Calculated properties

Sr2ThS3 (P-3m1, trigonal), wavelength: 633, thickness: 200 / GGA-PBEsol / b* (yellowness/blueness) -7 / C* 13 / solar absorption efficiency of a flat surface 60 % / visible light transmittance of a film 200 nm thick 6 % / spectral width of the hyperbolic region 0.40 eV / polarization-dependent reflectance difference (633 nm) 21 points
CaScO2 (R-3m, rhombohedral), wavelength: 633, thickness: 10 / r²SCAN / b* (yellowness/blueness) 31 / C* 31 / solar absorption efficiency of a flat surface 26 % / visible light transmittance of a film 10 nm thick 85 % / spectral width of the hyperbolic region 0.00 eV / polarization-dependent reflectance difference (633 nm) 21 points
AcTh2BiSb2 (P-3m1), wavelength: 633, thickness: 10 / r²SCAN / b* (yellowness/blueness) -8 / C* 8 / solar absorption efficiency of a flat surface 60 % / visible light transmittance of a 10 nm thick film 45 % / spectral width of the hyperbolic region 0.00 eV
La3ZrBi2Sb3 (P63/mcm, hexagonal), wavelength: 633, thickness: 10 / r2SCAN+rVV10 / b* (yellowness/blueness) 0.00 / C* 2 / solar absorption efficiency of a flat surface 49 % / visible light transmittance of a film 10 nm thick 24 % / spectral width of the hyperbolic region 0.00 eV / polarization-dependent reflectance difference (633 nm) 4 points
cubic perovskite SrNbO3 (Pm-3m, cubic), wavelength: 633, thickness: 10 / GGA-PBE / b* (yellowness/blueness) 24 / C* 73 / solar absorption efficiency of a flat surface 39 % / visible light transmittance of a 10 nm thick film 97 % / spectral width of the hyperbolic region 0.00 eV
Li3MgPd2Si2 (R3m, rhombohedral), wavelength: 633, thickness: 10 / GGA-PBEsol / b* (yellowness/blueness) 63 / C* 65 / solar absorption efficiency of a flat surface 27 % / visible light transmittance of a 10 nm thick film 80 % / spectral width of the hyperbolic region 0.00 eV
CsCu3S3 (P-62m, hexagonal), wavelength: 633, thickness: 10 / GGA-PBE / b* (yellowness/blueness) 47 / C* 49 / solar absorption efficiency of a flat surface 58 % / visible light transmittance of a 10 nm thick film 95 % / spectral width of the hyperbolic region 1.27 eV
CaMg4B (P-3m1, trigonal), wavelength: 633, thickness: 10 / GGA-PBEsol / b* (yellowness/blueness) 2 / C* 2 / solar absorption efficiency of a flat surface 12 % / visible light transmittance of a film 10 nm thick 36 % / spectral width of the hyperbolic region 0.00 eV / polarization-dependent reflectance difference (633 nm) 2 points